Formula; Case; Method; Remark; Result
clean W(110); "surface W atom (bonded to H and 10 W, and to C and Ga of the adsorbate; level with the adsorbate-free surface's top heavy atom) beside reacted GaEt3 (split into C4H10Ga (on W) and C2H5 (on W)), adsorbed at a surface density of 0.88 × 10¹⁴ per cm²"; r2SCAN on r2SCAN+rVV10 geometries; other products may be lower; "Bader charge of W (ground state) 0.22 e; Bader charge of W (with the core hole, counting its charge) -0.38 e"
cleavage of free Al(GeH₃)Cl₂⁺ into AlCl₂ and GeH₃ with the charge remaining on AlCl₂; -; ωB97M-V//ωB97X-D3(BJ); not checked against measurements; dissociation energy at 0 K 1.27 eV